Rh(111) (clean surface), surface Rh atom (bonded to 9 Rh, and to Ta of the adsorbate; level with the adsorbate-free surface's top heavy atom) beside intact adsorbed TaF5, θ = 1.01 nm⁻² | r2SCAN ΔSCF on r2SCAN+rVV10 geometries (remark: its lab check passed, but had no case like this) | Rh 3d5/2 core-level binding energy relative to EF (calibrated against one experimental peak) 306.85 eV | Rh 3d5/2 CLS relative to the substrate component -0.37 eV | ΔBE_initial(Rh 3d5/2) vs. substrate peak -0.63 eV | ΔBE_final(Rh 3d5/2) vs. substrate peak 0.26 eV